crystal & space group & system & method & remark & result \\
\hline
rhombohedral Zn$_{6}$MgSe$_{5}$Te$_{2}$ & R3m & - & PBEsol+D3 & - & calculated largest eigenvalue gap in the neighborhood of the Fermi level 0.350 eV; calculated energy gap between occupied and unoccupied states 0.350 eV \\
trigonal AlMoN$_{2}$ & P3m1 & - & HSE06 hybrid DFT & - & density of states within about 0.2 eV of the Fermi energy 0.605 states/eV per atom; average Fermi velocity 2.859 10⁵ m/s \\
monoclinic Al$_{8}$Pd$_{4}$Sr & C2/m & V$_{\mathrm{Al}}$ (q = 0) defect (10-fold site), periodic cell with 26 atoms & DFT (PBEsol) & - & density of states within about 0.4 eV of the Fermi energy 0.371 states/eV per atom \\
monoclinic NiY$_{2}$F$_{8}$ & C2/m & - & PET-OMat-S (machine-learned potential) & - & volume per atom 13.4 Å^3/atom \\
orthorhombic MoYN$_{3}$ & Pmc2$_{1}$ & (010) facet, slab thickness = 11.8 Å & GW (G0W0 from PBEsol) & - & calculated electronic band gap 2.28 eV \\
SrRuIrSi2 & I-4m2 & Mo substituting for Ru, 1 in 5 & HSE06 hybrid DFT & - & substitution energy 1.92 eV \\
AlBN2 & Pc & (010) surface, 16.9 Å film & DFT (PBEsol) & - & ionization potential 5.04 eV \\
Bi$_{2}$Sb$_{2}$Se$_{3}$Te$_{3}$ & - & I$_{\mathrm{Se}}$ defect (3-fold site) in a sheet, 1 in every 6 substituted & optB86b-vdW & - & calculated largest eigenvalue gap in the neighborhood of the Fermi level 0.429 eV; calculated energy gap between occupied and unoccupied states 0.000 eV \\
cubic GaRh$_{3}$ & Pm$\bar{3}$m & (111) facet, slab thickness = 13.1 Å & DFT-LDA & - & surface energy γ 1.93 J/m² \\
orthorhombic SnSiGe$_{2}$ & Amm2 & V$_{\mathrm{Sn}}$ (q = 0) defect (next to 4 Ge), 32-atom host supercell, chemical potentials taken from the elemental phases & DFT (PBEsol) & doubtful: the cell, or its vacuum, may be too small for this result & defect formation enthalpy ΔH$_{f}$ 2.23 eV \\
tetragonal Ba$_{2}$OTe & P4/nmm & Br$_{\mathrm{O}}$ defect, 1 in every 8 substituted & DFT (PBEsol) & - & substitution energy 2.89 eV \\
triclinic Ru$_{4}$YAs$_{2}$P$_{10}$ & P1 & - & SevenNet-l3i5 (machine-learned potential) & - & shear modulus (VRH average) 46.77 GPa; Young's modulus (Voigt–Reuss–Hill average) 127.7 GPa; maximum zone-centre vibrational frequency of the computational cell 405.9 cm-1; formation energy referenced to the Im$\bar{3}$ phases of YRu$_{4}$P$_{12}$ and YRu$_{4}$As$_{12}$ 1.968 meV per atom; Poisson's ratio (Voigt–Reuss–Hill average) 0.365; longitudinal sound velocity v$_{l}$ (polycrystalline) 6.147 km s⁻¹ \\
rhombohedral TlO$_{3}$Br & R3m & - & rVV10 & - & electron effective mass 0.67 m₀ \\
orthorhombic Ti$_{2}$PbO$_{5}$ & Pmmn & (100) facet, slab thickness = 7.4 Å & r2SCAN meta-GGA & - & calculated minimum direct energy gap 3.125 eV \\
Na$_{3}$H$_{2}$I & - & slab model of the (100) surface, thickness: approx. 9 Å, indexing: ordered cell & PBEsol+D3(BJ) & - & calculated minimum direct energy gap 3.611 eV \\
tetragonal Cr$_{3}$Mo$_{4}$ & I4/mmm & Sb$_{\mathrm{Cr}}$ defect (8-fold site), 1 in every 15 substituted & r2SCAN meta-GGA & - & density of states within about 0.4 eV of the Fermi energy 0.701 states/eV per atom \\